Simulation summary

Formula & Case & Theory & Remark & Fermi-contact hyperfine coupling a for silicon-29 [MHz] & Axial component b of the ²⁹Si hyperfine tensor (A∥ = a + 2b) [MHz] \\
\hline
c-silicon & point defect Pd_{Si}, charge +1, spin 1/2, about C3v symmetry, nucleus: Si with 4 Si at 2.35 to 2.36 Å, 3.76 Å from the atom with the most spin, mean of 3 alike & HSE06 & the isotropic part lacks core polarization & -19.9 & -4.47 \\
β-silicon nitride & point defect Ga_{Si}, charge 0, spin 1/2, about Cs symmetry, nucleus: Si with 4 N at 1.72 to 1.74 Å, 4.22 Å from the atom with the most spin, mean of 2 alike & r2SCAN on HSE06 geometries & the isotropic part lacks core polarization & 1.73 & -0.15 \\
low quartz (silicon dioxide) & Ge_{Si}–Fᵢ, charge 0, spin 1/2, about C1 symmetry, nucleus: Si with 4 O at 1.60 to 1.67 Å, 1.67 Å from the atom with the most spin & HSE06 & HSE06, which gave the structure, may spread the hole too far; the isotropic part lacks core polarization & 26.0 & -0.73 \\
zinc-blende Si₀.₅Ge₀.₅ & Va_{Ge}–Va_{Si}, an ordered alloy, charge -3, spin 1/2, about C1 symmetry, nucleus: Si with 4 Ge at 2.41 to 2.45 Å, 5.69 Å from the atom with the most spin & DD-PBE0 on HSE06 geometries & sensitive to the k-mesh; the isotropic part lacks core polarization & -31.0 & -4.75 \\